DFT results

## Y<sub>3</sub>RuSn<sub>3</sub> (space group C2/m)
r²SCAN results
site moments (Ru): 0.04 μB

## CaGaIrO<sub>6</sub> (space group P-31c), 193Ir Mössbauer spectrum
r²SCAN results
isomer shift against Ir metal (Ir): 1.56 mm/s

## NiPa<sub>4</sub>O<sub>10</sub> (space group P-1)
r²SCAN+U results
states at Fermi level with spin-orbit coupling: 0.85 per eV per atom

## SrCaIr2Si2 (space group P4mm)
r²SCAN results
formation energy: -0.8 eV/atom

## Cu4Ga3 (space group R-3)
r²SCAN results
interband ε2 (3 eV): 9.6
interband ε2 (5 eV): 7.5

## RbK2AmV2O8 (space group P-3m1)
r²SCAN results
effective density of valence states at 300 K: 1.2e+21 per cm³
distance to the next valence band of its spin: 0.00 eV
distance to the valence top of the other spin: 2.27 eV

## CrFeCoGe (space group Imm2)
r²SCAN results
electrons per atom (filled shells, Ge 4s): 1.4
band centre from the Fermi level (filled shells, Ge 4s): -10.13 eV
electrons per atom (filled shells, Ge 4p): 3.2
band centre from the Fermi level (filled shells, Ge 4p): -4.67 eV

## LaPdSb (space group P6<sub>3</sub>/mmc), 121Sb Mössbauer spectrum
r²SCAN+rVV10 results
isomer shift against InSb (Sb): 2.01 mm/s
quadrupole coupling (Sb): 4.14 mm/s
field gradient Vzz (Sb): -9.43 ×10²¹ V/m²
field gradient's asymmetry (Sb): 0.00

## CeMnON (space group Pmc2<sub>1</sub>)
r²SCAN results
net magnetic moment: 0.0 μB/atom

## HoH<sub>2</sub>Br (space group R-3m)
r²SCAN+rVV10 results
formation energy: -1.3 eV/atom

## Ag<sub>2</sub>Cr<sub>2</sub>AsS<sub>6</sub> (space group C2/m)
HSE06 results
computed least direct gap: 1.20 eV

## YZnAl3 (space group I4mm)
r²SCAN results
electrons per atom (filled shells, Y 4d): 2.3
band centre from the Fermi level (filled shells, Y 4d): -2.58 eV
electrons per atom (filled shells, Zn 3d): 9.9
band centre from the Fermi level (filled shells, Zn 3d): -8.34 eV
electrons per atom (filled shells, Al 3p): 2.4
band centre from the Fermi level (filled shells, Al 3p): -3.85 eV